Simulation summary

the Ba3In2Bi4(010) surface (C2/m, no. 12) (7.4 Å thick film) was studied in optB88-vdW, where its ionisation energy equals 3.60 eV.

Within hybrid DFT (HSE06), the Ba2AuO2I(11-20) surface (R-3m, no. 166) (4.3 Å thick film) is found to have an ionisation energy of 4.43 eV.

Within DFT (r2SCAN), the InAlPSb(010) surface (Cc, no. 9) (17.0 Å thick film) is found to have an ionisation energy of 5.16 eV.

Within vdW-DF2, the (11-20) surface of CsSrSbBr6 (P312) (15.2 Å film) (remark: doubtful: the cells may differ in a second way, such as a distortion that only some of them made, so their differences needn't come from the stated change) is found to have an ionisation energy of 6.67 eV.

the Cs2MoOF5(100) surface (I4mm, no. 107) (6.4 Å thick film) was studied in HSEsol, where its ionisation energy equals 5.74 eV.

Within hybrid DFT (HSE06), the chalcopyrite InGaAs2(110) surface (12.5 Å thick film) is found to have an ionisation energy of 5.30 eV.

the BaCdO2(001) surface (Pnma, no. 62) (17.9 Å thick film) was studied in DFT (r2SCAN), where its ionisation energy equals 5.38 eV.

N substituting for S (next to 2 Mo and 1 W) in a sheet of WMoS2Se2 (1 in 12) was studied in HSE12s (remark: doubtful), where its ionisation energy equals 5.46 eV.

Within r2SCAN+D3(BJ), the (001) surface of Ca2RhF8 (C2/m) (12.7 Å film) is found to have an ionisation energy of 6.50 eV.

the RbAmO2F2(11-20) surface (R-3m, no. 166) (8.5 Å thick film) was studied in HSE12s, where its ionisation energy equals 6.43 eV.

Within PBEsol+U, the (100) surface of VAlO3 (P21/m) (14.7 Å film) (remark: not the ground state) is found to have an ionisation energy of 5.56 eV.

Within PBEsol+U, the α-UO3(10-10) surface (P-3m1, no. 164) (9.8 Å thick film) is found to have an ionisation energy of 7.24 eV.

The (010) surface of HfSn2GeO8 (Cmmm) (10.0 Å film) was studied in DFT (PBEsol), where its ionisation energy equals 7.16 eV.

A sheet of Y2CBr2 (R-3m, no. 166) (layer count 1) was studied in r2SCAN+D3(BJ)-ATM, where its ionisation energy equals 5.87 eV.

the PbHfO3(010) surface (P21/m, no. 11) (6.9 Å thick film) was studied in TASK, where its ionisation energy equals 5.58 eV.

Within DFT (r2SCAN), the stannite-type CuZn2InS4(100) surface (10.8 Å thick film) is found to have an ionisation energy of 5.24 eV.

Within HISS+SOC, the (11-20) surface of ScInSe2 (R3m) (7.6 Å film) is found to have an ionisation energy of 5.21 eV.

Within hybrid DFT (HSE06), the CaZrO3(0001) surface (R-3, no. 148) (10.1 Å thick film) is found to have an ionisation energy of 5.11 eV.

A (110) film of ZrO2 (about 7 Å thick, with W for the outermost Zr) was studied in DFT (PBEsol), where its ionisation energy equals 4.95 eV.

Within HISS, the GdS2(001) surface (P21/c, no. 14) (11.6 Å thick film) is found to have an ionisation energy of 5.91 eV.

Within hybrid DFT (HSE06), the CaMgSb2(100) surface (Pmmn, no. 59) (8.7 Å thick film) is found to have an ionisation energy of 4.00 eV.

the In4P3Sb(11-20) surface (R3m, no. 160) (6.4 Å thick film) was studied in DFT (PBEsol), where its ionisation energy equals 5.05 eV.

the β-cristobalite-type GeO2(110) surface (I-42d, no. 122) (5.4 Å thick film) was studied in DFT (r2SCAN), where its ionisation energy equals 8.34 eV.

A (010) film of MgCdHgS3 (~8 Å slab cut parallel to {100} of the tetragonal parent structure, with Te occupying the outermost S sites) was studied in WC, where its ionisation energy equals 4.76 eV.

Within DFT (PBEsol), the MgGaAs(100) surface (C2, no. 5) (14.8 Å thick film) is found to have an ionisation energy of 4.52 eV.

Within MS1, the Mg3WO6(001) surface (P21/c, no. 14) (11.3 Å thick film) is found to have an ionisation energy of 5.85 eV.

Within mBEEF, the (110) surface of Cs2TlRuF6 (Fm-3m) (13.0 Å film) is found to have an ionisation energy of 4.28 eV.

Within DFT (PBEsol), the (10-10) surface of Zn6S5Se (P31m) (11.4 Å film) is found to have an ionisation energy of 6.03 eV.

A sheet of W2MoS4Te2 (Cm, no. 8) (layer count 1) was studied in DFT (LDA) (remark: doubtful), where its ionisation energy equals 5.02 eV.

The (010) surface of CaO2 (C2/c) (8.9 Å film) was studied in hybrid DFT (HSE06), where its ionisation energy equals 4.30 eV.

Within hybrid DFT (HSE06), the (11-20) surface of NaIBr2 (P63/mmc) (4.6 Å film) is found to have an ionisation energy of 7.23 eV.

the Cd3Zn2S2Te3(100) surface (Imm2, no. 44) (6.4 Å thick film) was studied in hybrid DFT (HSE06), where its ionisation energy equals 5.48 eV.